Simulation summary

Task: estimate the HSE06-D3(BJ)//r2SCAN+rVV10 result for the reaction 2 Bi (top layer) → Bi2(g) + a dimer vacancy (desorption of a group V dimer) at the two atoms of one dimer (bare Bi and bare Bi) on adsorbate-free Bi-terminated Si(001) surface with 2×1 periodicity (A = 2.36 nm² per surface cell) (remark: not checked against measurements; for the first to leave a perfect terrace).
Answer: reaction energy (to the separated products) 4.79 eV

Task: estimate the r2SCAN meta-GGA result for an adatom of calcium on the I4/mmm Al4Ca(112) surface with aluminum as the topmost layer (unreconstructed surface, lowest-energy termination) (remark: not checked against measurements).
Answer: Vineyard attempt frequency (along [-110]) 3.6 THz and magnitude of the saddle's imaginary frequency (along [-110]) 1.4 THz

Task: estimate the scalar-relativistic r2SCAN result for an isolated pair of neutral Co and W atoms (lowest electronic state found, positive if the W end is positive).
Answer: dipole moment (1.3 Å apart) 0.68 D, dipole moment (1.4 Å apart) 0.83 D, dipole moment (1.5 Å apart) 0.99 D, dipole moment (1.6 Å apart) 1.11 D, dipole moment (1.8 Å apart) 1.07 D and dipole moment (2 Å apart) 0.77 D

Task: estimate the HSE06 on r2SCAN geometries result for Fe_Ga at the (0001) extrinsic stacking fault in gallium nitride (P63mc) (in the q = 0 charge state) (remark: not checked against measurements).
Answer: segregation energy (on the site nearest the fault plane, negative if bound) 0.004 eV and segregation energy (on the lowest site near the fault, negative if bound) 0.000 eV

Q: What does DLPNO-CCSD(T)/CBS//B3LYP-D4 plus ωB97M-V/SMD solvation with no outer waters give for aqueous-phase ligand substitution ([Cu(H2O)4]⁺ + C2H7NO → [Cu(C2H7NO)(H2O)2]⁺ + 2 H2O) (ligand, in any protonation state: ethanolamine) (remark: the same calculation in ωB97M-V/SMD missed its lab check; the method's mean absolute error on like measurements is 9.5 log units)?
A: The log10 of the binding constant at 25 °C is 9.3.

Task: estimate the scalar-relativistic r2SCAN result for the Be–Y pair (neutral atoms, isolated) (lowest-lying state found, measured from the free-atom dissociation limit) (remark: not checked against measurements).
Answer: interaction energy (0.1 Å apart) 10730.7 eV, interaction energy (0.125 Å apart) 7411.1 eV, interaction energy (0.15 Å apart) 5354.6 eV, interaction energy (0.2 Å apart) 3100.9 eV, interaction energy (0.25 Å apart) 2002.6 eV and interaction energy (0.3 Å apart) 1384.3 eV

Task: estimate the r2SCAN+rVV10 result for the reaction Hf(NO3)4 → Hf(NO3)3* + NO3* on amorphous TiO2 surface bearing 4.1 OH groups per nm² (A = 1.46 nm² per cell) (remark: not checked against measurements; one patch of a glass that a learned potential made).
Answer: reaction energy (from the separated reactants to the adsorbed products, with the surface annealed) -1.74 eV

Task: estimate the ωB97M-V/C-PCM//B3LYP-D4 result for the aqueous reaction of HF with Zr(OH)3-NHZr(OH)3 (a model cluster for the oxidised surface of zirconium nitride) that breaks the Zr–N bond (pathway with the entering group first bound to the metal, at 1 M etchant with 3 more explicit waters) (remark: this method missed its lab check; rough, as its top isn't a saddle; the metal has fewer neighbors than in many solids, so may react far more easily than its film; the metal may hold too few waters; ωB97M-V's barriers on metals are below measured ones; forms with a further bridge, which can be much lower, were left out).
Answer: Gibbs energy barrier at 25 °C (largest rise from the reactants or any minimum reached first) 59.1 kJ/mol and log10 of the Eyring rate per bond in s⁻¹ (25 °C, 1 mol/L of etchant) 2.4

Q: What does CCSD(T)//ωB97X-D3(BJ) give for gas-phase dissociative attachment (e + SiCl(OH)2 → OH + SiCl(OH)⁻) (remark: not checked against measurements)?
A: The thermochemical threshold energy at 0 K is 3.02 eV.

Task: estimate the r2SCAN+rVV10 result for tetragonal P42/nmc Hf0.5Zr0.5O2 with Ni substituting 6.25% of the cation sites and charge-compensating vacancies on 3.12% of the O sites (relaxed lattice parameters and positions (zero stress), one Hf15Zr15Ni2O62 SQS, no configurational averaging).
Answer: volume per cation site 32.99 Å³ and net spin moment of the cell (from a start with parallel spins) 4 μB

Task: estimate the r2SCAN-D4//ωB97X-D3(BJ) result for gaseous GaMe3(OMe2) (name: (dimethyl ether)trimethylgallium) (remark: not checked against measurements; the ion is at best metastable).
Answer: anion vertical detachment energy (the anion is in loosely held pieces) 0.83 eV

Task: estimate the HSE06 on r2SCAN geometries result for an O atom (bonded to 1 In, 1 Ga and 1 Zn at 1.87 to 2.03 Å) in non-crystalline In–Ga–Zn oxide with [In]:[Ga]:[Zn] = 2:1:3 (quenched structure 2, no defects) (remark: such values missed their lab check; a learned potential made the glass).
Answer: quadrupole coupling C_Q of ¹⁷O 5.44 MHz

Task: estimate the B2GP-PLYP-D3(BJ)//ωB97X-D3(BJ) result for dissociative electron attachment to gas-phase TiCl3(NC4H8) yielding Cl⁻ and TiCl2(NC4H8) (ligand: pyrrolidino) (remark: not checked against measurements).
Answer: thermochemical threshold energy at 0 K 0.88 eV

Task: estimate the RPBE ΔSCF on r2SCAN+rVV10 geometries result for a Zr atom (bonded to 4 Cl, and to Ru of the surface) of intact adsorbed ZrCl4 on adsorbate-free Ru (0001) facet (surface coverage 0.99 nm⁻²) (remark: not checked against measurements; less sure for a transition metal in a compound).
Answer: core-level Zr 3d5/2 binding-energy shift (relative to Zr bonded to 4 Cl in gaseous ZrCl4, after adding the adsorbate-free surface's work function) -4.13 eV

Task: estimate the HSE06 on r2SCAN+rVV10 geometries result for Ce-doped t-Hf0.5Zr0.5O2 (P42/nmc, 12.5% Ce on cation sites) (relaxed lattice parameters and positions (zero stress), one Hf14Zr14Ce4O64 SQS, no configurational averaging) (remark: the same calculation in r2SCAN+rVV10 missed its lab check).
Answer: energy relative to the polar Pca21 phase 34.0 meV per formula unit

Q: What does rev-vdW-DF2//r2SCAN+rVV10 give for adsorbed HF on a fluorinated monoclinic ZrO2 (-111) surface carrying 18.0 F atoms per nm² (adsorbed without dissociation, 0.75/nm²) (remark: not checked against measurements; the surface is metastable, as it has a lower form)?
A: The adsorption energy (negative if bound) is -0.60 eV.

Q: What does optB88-vdW//r2SCAN+rVV10 give for the reaction [C6H13S]* + HfCl4 → Cl* + [C6H13S]HfCl3 at a full inhibitor layer of hexanethiol (bound by HexSH + OH* → C6H13S* + H2O; 4.2 per nm²), less one molecule per cell, on amorphous HfO2 with 6.7 OH per nm² (1.19 nm² cell) (remark: not checked against measurements; one patch of a glass that a learned potential made; the separated products may be too high)?
A: The reaction energy (from the separated reactants to the separated products) is 0.44 eV.

Q: What does r2SCAN meta-GGA give for an O atom (bonded to 2 Ga and 2 Zn; 2.38 Å from the defect) at an O vacancy holding two H (charge 0; as two H on metals; the missing O was bonded to 2 In and 2 Zn; nearest metals Zn at 1.8 Å, Zn at 2.0 Å, In at 2.2 Å, Ga at 3.4 Å and Ga at 3.5 Å) in amorphous InGaZnO4 quenched at 270 K/ps (remark: such values missed their lab check; a learned potential made the glass; includes a lasting rearrangement of the glass)?
A: The quadrupole coupling C_Q of ¹⁷O is 3.92 MHz and the field-gradient asymmetry η is 0.68.

Q: What does ωB97M(2) with measured sublimation enthalpies give for the reaction MoCp(CO)2(NO)(g) + 2 O2(g) → Mo(s) + 7 CO(g) + 5/2 H2(g) + 1/2 N2(g) (remark: the same calculation in ωB97M-V missed its lab check)?
A: The reaction enthalpy at 298 K is -5.22 eV.

Task: estimate the r2SCAN-D4/SMD//B3LYP-D4 result for F⁻-mediated aqueous Si–N bond hydrolysis in the Si(NHSiH3)2F-NHSiH3 cluster model of SiN_x (3 additional explicit water molecules, 1 M etchant, associative mechanism) (remark: this method missed its lab check; in ωB97M-V/SMD it lies below a neighboring minimum, so is no barrier from that side).
Answer: Gibbs energy of the third transition state relative to the separated reactants (Si-N breaks, 25 °C) 10.1 kJ/mol

Task: estimate the PBE0-D3(BJ)//ωB97X-D3(BJ) result for the gas-phase ligand exchange IrF6 + Al(C2H5)3 → Ir(C2H5)F5 + Al(C2H5)2F (remark: not checked against measurements; strong spin-orbit coupling is left out).
Answer: transition-state enthalpy at 298 K (relative to the separated reactants, quartet path, step 1 of 2) -230.1 kJ/mol

Q: What does r2SCAN-D4//ωB97X-D3(BJ) give for Br atom loss from gaseous PtBr(CO) to form Pt(CO) (remark: not checked against measurements)?
A: The bond dissociation energy at 0 K is 2.69 eV.

Task: estimate the r2SCAN meta-GGA result for an O atom (bonded to 1 In, 1 Ga and 1 Zn; 3.91 Å from the defect) at interstitial H (charge -1; as a hydroxyl; nearest metals Ga at 2.5 Å, Zn at 2.5 Å, Ga at 2.6 Å, In at 3.0 Å and Zn at 3.4 Å) in non-crystalline In–Ga–Zn oxide with [In]:[Ga]:[Zn] = 1:3:2 (remark: such values missed their lab check; a learned potential made the glass; metals trap two of the electrons, and in HSE06 such forms are almost never as stable as charge +1).
Answer: quadrupole coupling C_Q of ¹⁷O 5.10 MHz and field-gradient asymmetry η 0.29

Q: What does HSE06 + Boltzmann transport with a constant relaxation time give for Hf3Al3C5 (P63/mmc) (structure optimized with r2SCAN) (remark: the same calculation in r2SCAN missed its lab check on Hall coefficients for a constant mean free path; so anisotropic that a polycrystal's value can lie far from the mean; numerically unsure, as it hardly conducts in one direction)?
A: The ordinary weak-field Hall coefficient at 295 K (negative if electron-like) (field along a) is -6.08 ×10⁻¹⁰ m³/C, the ordinary weak-field Hall coefficient at 295 K (negative if electron-like) (field along c) is -5.26 ×10⁻¹⁰ m³/C and the ordinary weak-field Hall coefficient at 295 K (negative if electron-like) (averaged over directions) is -5.81 ×10⁻¹⁰ m³/C.

Task: estimate the ωB97M-V/C-PCM//B3LYP-D4 result for the wet-etch step in which aqueous F⁻ breaks the Si-O bond of the SiO2 cluster model Si(OSiH3)3-OH (3 additional explicit water molecules, 1 M etchant, associative mechanism) (remark: this method missed its lab check).
Answer: Gibbs energy barrier at 25 °C (largest rise from the reactants or any minimum reached first) 93.7 kJ/mol and log10 of the Eyring rate per bond in s⁻¹ (25 °C, 1 mol/L of etchant) -3.6

Q: What does r2SCAN + SOC give for LiCu2Sn (P63/mmc) (structure optimized with r2SCAN)?
A: The product ρλ of resistivity and mean free path (constant mean free path, along a) is 14.0 ×10⁻¹⁶ Ω m², the product ρλ of resistivity and mean free path (constant mean free path, along c) is 12.5 ×10⁻¹⁶ Ω m² and the product ρλ of resistivity and mean free path (constant mean free path, from the conductivity's mean over directions) is 13.5 ×10⁻¹⁶ Ω m².

Q: What does r2SCAN ΔSCF on r2SCAN+rVV10 geometries give for an N atom (bonded to 2 C and Si, and to Ti of the surface) of intact adsorbed SiMe3(NMe2) on bare TiSi2 (001) substrate (C54 phase) (surface coverage 0.64 nm⁻²) (remark: not checked against measurements; the thin slab distorts; the surface is metastable, as it has a lower form; a bond of the surface opens)?
A: The core-level N 1s binding-energy shift (relative to N bonded to 2 C and Si in gaseous SiMe3(NMe2), after adding the adsorbate-free surface's work function) is -0.07 eV, the initial-state part of the N 1s shift (relative to N bonded to 2 C and Si in gaseous SiMe3(NMe2), after adding the adsorbate-free surface's work function) is 2.04 eV and the final-state (screening) part of the N 1s shift (relative to N bonded to 2 C and Si in gaseous SiMe3(NMe2), after adding the adsorbate-free surface's work function) is -2.11 eV.

Task: estimate the DD-r2SCAN result for a titanium dopant on a magnesium site in B1 magnesium oxide (lowest-energy configuration for each charge state) (remark: not checked against measurements).
Answer: transition level above valence band (+2/+1) 3.83 eV, pressure coefficient of the transition level's height above the valence band (+2/+1) -3 meV/GPa and pressure coefficient of the transition level's depth below the conduction band (+2/+1) 68 meV/GPa

Task: estimate the r2SCAN meta-GGA result for a defect pair of a carbon dopant on a silicon site and a germanium dopant on a silicon site in β-silicon nitride (charge 0, Cs symmetry, local vibrational mode: the highest of 4, mostly of atoms other than the defect's C, in a phonon gap) (remark: its lab check passed, but had no case like this).
Answer: harmonic wavenumber 813 cm-1, harmonic wavenumber (¹³C in place of ¹²C at the defect's C) 812 cm-1 and harmonic wavenumber (¹⁵N in place of ¹⁴N at an N 1.56 Å from the defect's C) 805 cm-1

Task: estimate the r2SCAN-D4//ωB97X-D3(BJ) result for gas-phase dissociative attachment (e + (CF3)2CO → CF3⁻ + CF3CO) (parent molecule: hexafluoroacetone) (remark: not checked against measurements).
Answer: thermochemical threshold energy at 0 K 1.72 eV

Task: estimate the rev-vdW-DF2 result for CH2CH/Al3Ta(110) (Al-terminated).
Answer: net Bader charge on the adsorbate -1.03 e, work function change on adsorption (one adsorbate per 1.4 nm²) -0.06 eV and highest harmonic wavenumber of the adsorbate 3065 cm-1

Task: estimate the scalar-relativistic LDA result for the Ne–Cs pair (neutral atoms, isolated) (collision: head-on, energy: CM frame, electronic state: lowest found) (remark: not checked against measurements).
Answer: distance of closest approach (at 1000 eV) 0.509 Å